{"formula": "tetragonal CoAl4", "sg": "I4/mmm", "case": "neutral Al vacancy (13-fold site), Co-rich case, periodic cell with 25 atoms", "xc": "DFT-PBEsol", "formation energy [eV]": 1.90}
{"formula": "orthorhombic CaO3(100) surface", "sg": "Aea2", "case": "11.3 Å thick", "xc": "DFT-HSE06", "calculated minimum direct energy gap [eV]": 4.572}
{"formula": "hexagonal trititanium aluminide (Ti3Al)", "sg": "P6_3/mmc", "case": "(10-10) surface plane, 14.8 Å thick", "xc": "rVV10", "remark": "doubtful: it includes the strain energy of another functional's geometry", "surface energy [J/m^2]": 2.25}
{"formula": "Ti3CN2", "sg": "Cmcm", "case": "(001) surface, 8.5 Å film", "xc": "DFT-r2SCAN", "density of states N(E) averaged over approximately E_F ± 0.2 eV [states/eV per atom]": 0.311}
{"formula": "monoclinic Hf3ZrC3N", "sg": "Cm", "case": "N-site O (next to 3 Hf and 3 Zr), 1 out of 6", "xc": "DFT-r2SCAN", "unit-cell edge length a [Å]": 5.681, "lattice parameter b [Å]": 3.280, "lattice constant c [Å]": 21.46, "average distance from the dopant site to its 6 nearest neighbors [Å]": 2.398, "atomic volume change ΔΩ/Ω_0 [%]": 0.129}
{"formula": "monoclinic MgPb3S4", "sg": "C2/m", "xc": "PET-OMAD-S (machine-learned potential)", "volume [Å^3/atom]": 23.7}
{"formula": "rhombohedral MgSc4AgZn2(11-20) surface", "sg": "R-3m", "case": "11.9 Å thick", "xc": "DFT-HSE06", "work function Φ [eV]": 3.88}
{"formula": "NbO-type tungsten mononitride", "xc": "OFR2", "density of states N(E) averaged over approximately E_F ± 0.4 eV [states/eV per atom]": 0.275}
{"formula": "InMnVF6", "sg": "P312", "case": "(11-20) surface, 11.0 Å film", "xc": "DFT-r2SCAN", "electron affinity χ [eV]": 4.24}
{"formula": "rhombohedral Ta6Ru7(10-11) surface", "sg": "R-3m", "case": "13.1 Å thick", "xc": "DFT-r2SCAN", "work function Φ [eV]": 4.15}
{"formula": "TiSn3S8", "sg": "P3m1", "xc": "HSE06+D3(BJ)", "calculated largest energy gap near the Fermi level [eV]": 1.401, "calculated HOMO-LUMO energy gap ΔE_HL [eV]": 1.401}
{"formula": "tetragonal TaWSi4(110) surface", "sg": "P4/mmm", "case": "11.4 Å thick", "xc": "DFT-r2SCAN", "work function Φ [eV]": 4.18}
{"formula": "MgCd4O5", "sg": "I-4", "case": "S substituting for O (next to 4 Cd), 1 in 20", "xc": "DFT-r2SCAN", "unit-cell edge length a [Å]": 7.909, "lattice constant c [Å]": 5.025, "average distance from the dopant site to its 4 nearest neighbors [Å]": 2.491, "atomic volume change ΔΩ/Ω_0 [%]": 1.981}
{"formula": "trigonal Pb3TiSn2O9", "sg": "P3m1", "case": "neutral Pb vacancy (site 1 of 3), 30-atom supercell", "xc": "DFT-HSE06", "calculated largest energy gap near the Fermi level [eV]": 3.372, "calculated HOMO-LUMO energy gap ΔE_HL [eV]": 0.000, "total spin moment per cell [μ_B]": 2, "largest atomic spin magnetic moment [μ_B]": 0.228}
{"formula": "orthorhombic Mn3WFe2B4", "sg": "Amm2", "xc": "PBEsol+SOC", "density of states N(E) averaged over approximately E_F ± 0.4 eV [states/eV per atom]": 0.696, "largest atomic spin magnetic moment [μ_B]": 2.121, "max. abs. orbital moment on a single atom [μ_B]": 0.047, "alloy formation enthalpy from the P4/mbm parent compounds Mn2FeB2 and W2FeB2 [meV atom⁻¹]": 5.366}
{"formula": "hexagonal Ti6CuTe2(10-10) surface", "sg": "P-62m", "case": "18.3 Å thick", "xc": "DFT-r2SCAN", "density of states N(E) averaged over approximately E_F ± 0.2 eV [states/eV per atom]": 1.110}